amorphous In-Ga-Zn-O (In:Ga:Zn = 10:1:1), In atom (bonded to 6 O at 2.10 to 2.46 Å), defect-free, quenched sample 1; r2SCAN with semicore states (remark: such values missed their lab check, which had only other elements; a learned potential made the glass; the sign means little, as η is near 1); nuclear quadrupole interaction constant C_Q(¹¹⁵In): 196 MHz
GaN in the flat-layer P6_3/mmc-type hexagonal structure (planarity imposed), with Zn on 8.33% and Zr on 8.33% of cation sites, stress-free, one quasi-random Ga40Zn4Zr4N48 cell; r2SCAN+rVV10; effective coordination number around Ga: 3.6; mean interatomic distance from Ga to its bonded neighbors: 1.947 Å; effective coordination number around Zn: 3.4; mean interatomic distance from Zn to its bonded neighbors: 2.015 Å; effective coordination number around Zr: 4.3; mean interatomic distance from Zr to its bonded neighbors: 2.085 Å
monoclinic Ga<sub>2</sub>O<sub>3</sub>, substitutional Pt impurity at the Ga site (Pt<sub>Ga</sub>), on the 4i site with 6 O neighbours at a mean 2.00 Å; DFT (r2SCAN) (remark: this charge state isn't settled); nearest-neighbor Pt-O distance (charge state 0): 2.02 Å; magnitude of the Pt displacement from its lattice site for defect charge 0: 0.06 Å
bcc Ta(110) / bcc Mo(110) junction, listed from the bottom up, strained by up to 2.4%, close-packed rows parallel; DFT (r2SCAN) (remark: an idealized interface); net charge per unit area of the bottom Ta from Bader analysis: 2.3 e/nm²; net Bader charge per unit area of the upper Mo: -2.3 e/nm²
ThCr2Si2-type LaPd<sub>2</sub>As<sub>2</sub>, r2SCAN structure; LAK + Boltzmann transport with a constant mean free path (remark: not checked against measurements); transverse Lorentz-force magnetoresistance Δρ/ρ (mean over three axes, B × MFP = 100 T nm): 0.82 %; transverse Lorentz-force magnetoresistance Δρ/ρ (mean over three axes, B × MFP = 1000 T nm): 21 %; three-axis-averaged longitudinal orbital magnetoresistance at Bλ = 100 T·nm: 0.51 %; three-axis-averaged longitudinal orbital magnetoresistance at Bλ = 1000 T·nm: 12 %
hydroxylated α-Al2O3(0001), with 15.3 bridging OH per nm², reaction O-MoF5* + H2O → O-MoF4(OH)* + HF (co-reactant's ligand exchange; following O-H* + MoF6 → O-MoF5* + HF; the grafted Mo is bonded to one O of the surface), 1.37 nm² cell; HSE06-D3(BJ)//r2SCAN+rVV10 (remark: not checked against measurements); E<sub>ads</sub> of the unreacted molecule (negative = bound): -0.67 eV; reaction energy from separated reactants to separated products, best site found: 0.10 eV; reaction energy from separated reactants to adsorbed products, before desorption: -0.60 eV
bilayer MoSe<sub>2</sub> (0° twist, sliding from AbA BcB to AbA CaC), at -2% biaxial strain, sites lettered from the bottom, anions in capitals; r2SCAN+rVV10 (remark: not checked against measurements); shear DW energy (FK model): 0.889 eV/nm; tensile domain wall energy (Frenkel-Kontorova model): 1.424 eV/nm; domain wall (DW) width (tensile type, Frenkel-Kontorova estimate): 7.10 nm
δ-ZnCl2(100), ligand transfer Cl* + H(Me2amd) → Me2amd* + HCl (Me2amd = N,N'-dimethylacetamidinate), which hands Me2amd to a top Zn atom (originally bonded to 4 Cl), 1.82 nm² cell; ωB97M-V//r2SCAN+rVV10 (remark: not checked against measurements); adsorption energy E<sub>ads</sub> prior to reaction, with negative values for exothermic adsorption: -1.17 eV; reaction energy from the separated reactants to the separated products, in the surface's lowest form found: 0.25 eV
surface reaction CHC_ads → C2_ads + H_ads on Mo(110) with 14.3 × 10¹⁴ cm⁻² of preadsorbed O, 1.12 nm² cell; RPBE//rev-vdW-DF2 (remark: not checked against measurements; the surface itself rearranges; the layer rearranges into a higher form than its reference, and a lower one may exist; an adsorbed atom has sunk below the surface; the search may have missed a lower arrangement of the layer); energy of reaction with all species adsorbed separately: 0.25 eV
Cu(111) with an adatom, reaction Cu* + 2 HCl(g) + pyridine(g) → CuCl2(py)(g) + H2(g) (py = pyridine) at the added Cu atom (originally bonded to 3 Cu), 1.37 nm² cell; RPBE//r2SCAN+rVV10 (remark: not checked against measurements); overall energy of reaction per atom etched: -0.61 eV
interstitial F in amorphous In-Ga-Zn oxide (In:Ga:Zn = 1:2:1), charge -1, as a fluoride ion, with F bonded to Ga at 1.81 Å; DFT (r2SCAN) (remark: a learned potential made the glass); harmonic wavenumber of the highest localised defect vibration (host immobilised): 508 1/cm; net Bader charge of that fluorine atom: -0.77 e
W substituting for Ga near the a-Al<sub>2</sub>O<sub>3</sub>/a-InGa<sub>3</sub>Zn<sub>2</sub>O<sub>8</sub> interface, 0.6 Å into the amorphous InGa3Zn2O8 from interface 1; hybrid DFT (HSE06) (remark: one site in one model; one charge is only metastable; the glass itself may hold the carrier; includes a wider rearrangement of the stack; this method missed its lab check); +3/+2 CTL referenced to the VBM of amorphous InGa<sub>3</sub>Zn<sub>2</sub>O<sub>8</sub>: 3.51 eV; +3/+1 CTL referenced to the VBM of amorphous InGa<sub>3</sub>Zn<sub>2</sub>O<sub>8</sub>: 3.35 eV; +2/+1 CTL referenced to the VBM of amorphous InGa<sub>3</sub>Zn<sub>2</sub>O<sub>8</sub>: 3.19 eV
a-InGaZnO<sub>4</sub> obtained at a quenching rate of 270 K ps⁻¹, O atom (bonded to 2 In, 1 Ga and 1 Zn; 3.44 Å from the defect) at an O vacancy (charge +2; the missing O was bonded to 1 In and 2 Ga; nearest metals Ga at 1.6 Å, Ga at 2.1 Å, In at 2.3 Å, In at 3.3 Å and Zn at 3.6 Å); HSE06 on r2SCAN geometries (remark: such values missed their lab check; a learned potential made the glass; includes a lasting rearrangement of the glass); ¹⁷O quadrupolar coupling constant C_Q: -3.28 MHz
tetragonal (P42/nmc) HfO<sub>2</sub> with Ce on 6.25% of the cation sites, the dopants occupying adjacent cation planes in turn, normal to the c axis of the polar phase, stress-free, Hf30Ce2O64 cell; r2SCAN+rVV10 (remark: not checked against measurements); average ion-clamped dielectric constant ε<sub>∞</sub>: 4.92
a-Ta<sub>2</sub>O<sub>5</sub> slab with 4.7 surface OH per nm², reaction Ru(tmm)(CO)3 → Ru(tmm)(CO)2* + CO (Ru(tmm)(CO)3 = tricarbonyl(trimethylenemethane)ruthenium) at a full inhibitor layer of acetylacetone (enol) (bound by Hacac + OH* → C5H7O2* + H2O; 3.1 per nm²), less one molecule per cell,, 1.27 nm² cell, gas at 10 Pa; transition-state theory on r2SCAN+rVV10 (remark: not checked against measurements; an unconfirmed saddle; one patch of a glass that a learned potential made; the slab has a lower form; with estimated vibrations); Arrhenius activation energy E<sub>a</sub> with the adsorbed state as initial state, T = 250 °C: 1.64 eV; log10 A (s⁻¹), reaction from the adsorbed state, 250 °C: 14.2; log10[k(250 °C)/s⁻¹] for the adsorbed precursor state reacting: -1.7; log10 of the backward rate constant (s⁻¹) at 250 °C: 11.0; log10 of the reactive sticking coefficient at 250 °C: -11.9
4H-SiC, interstitial O atom paired with a substitutional P impurity at the Si site (O<sub>i</sub>–P<sub>Si</sub>), 4H polytype, charge 0, spin 1/2, on the hexagonal site of Si, about Cs symmetry, nucleus: C with 1 P at 1.83 Å and 3 Si at 1.84 to 1.90 Å, 1.83 Å from the atom with the most spin; r2SCAN on HSE06 geometries (remark: this charge is never the stable one); integrated spin magnetization in the atom's Voronoi volume: 0.071 electrons
solution-phase oxidation by HO<sub>2</sub>⁻ of the Si–Si linkage in SiF<sub>3</sub>–Si(SiH<sub>3</sub>)<sub>3</sub> (a cluster mimicking silicon, with water as solvent), 3 further explicit waters, etchant at 1 mol/L, multistep oxidation; r2SCAN-D4/SMD//B3LYP-D4 (remark: this method missed its lab check); Gibbs free energy of association of the separated reactants into the reactant complex at 25 °C: 19.8 kJ mol⁻¹; G<sub>rel</sub> of the intermediate (adduct, 25 °C, separated reactants as reference): -63.0 kJ mol⁻¹; Gibbs energy of the second transition state relative to the separated reactants (2 Si-O bonds form, Si-Si breaks, O-O breaks and 2 H transfers, 25 °C): -67.8 kJ/mol; ΔG of the product complex vs. separated reactants (25 °C): -563.4 kJ mol⁻¹
gas-phase negative ion formation via e⁻ + NbF<sub>4</sub>Cl → NbF<sub>4</sub> + Cl⁻; ωB97M-V//ωB97X-D3(BJ) (remark: not checked against measurements); E<sub>th</sub> (thermochemical, 0 K): -0.06 eV
one N atom replacing one O atom in amorphous In-Ga-Zn oxide (In:Ga:Zn atomic ratio 2:1:3), at an O site originally bonded to In at 2.10 Å, In at 2.10 Å, Zn at 2.17 Å, In at 2.26 Å; DFT (r2SCAN) (remark: a learned potential made the glass; not checked against measurements, and a related check on crystals missed; a single hole may be bound too weakly; one site in one model); effective two-electron correlation energy (U_eff): 0.27 eV
clean 2×1-reconstructed Si(001) with two top layers of Ge, neutral In atom on Si's site, 2.36 nm² cell; rev-vdW-DF2//r2SCAN+rVV10 (remark: r2SCAN+rVV10 missed its lab check); segregation energy from layer 9 to layer 3 (between dimer rows), negative if favorable: -0.79 eV; segregation energy to the 4th atomic layer from the 9th, between the dimer rows (negative = energetically favored): -0.48 eV; energy change on moving the atom from the ninth to the sixth layer: -0.15 eV
F adsorbed on Ge(110):H, one H per top Ge atom, coverage 0.74 per nm², reacted: HF (with H from the surface, unbound); rev-vdW-DF2//r2SCAN+rVV10 (remark: not checked against measurements; other products may be lower); reactive adsorption energy E<sub>ads</sub> vs. gas-phase adsorbate (more negative = stronger binding): -3.36 eV
O-covered Ir(111) (0.25 ML, fcc sites, 2×2), O atom (bonded to C; O-C 1.17 Å) of intact adsorbed CoCp(CO)2, coverage 0.98 per nm²; r2SCAN ΔSCF on r2SCAN+rVV10 geometries (remark: its lab check passed, but had no case like this; partly dissociated, with a bond stretched by over 18%; at best metastable, as a reacted form is lower; a bond of the surface opens); O 1s BE (vs. E<sub>F</sub>, one-point calibration to experiment): 531.05 eV
bixbyite In<sub>2</sub>O<sub>3</sub>, substitutional La impurity at the In site (La<sub>In</sub>), on the 24d site with 6 O neighbours at a mean 2.19 Å; DFT (r2SCAN); unpaired-electron count n<sub>unp</sub> at a net charge of +2: 0.0; unpaired-electron count n<sub>unp</sub> at a net charge of +1: 1; unpaired-electron count n<sub>unp</sub> at a net charge of 0: 0.0
the gas-phase dissociation RuH(PF3)4 → RuH(PF3)3 + PF3; ωB97M-V//ωB97X-D3(BJ) (remark: not checked against measurements); bond cleavage energy at 0 K: 1.74 eV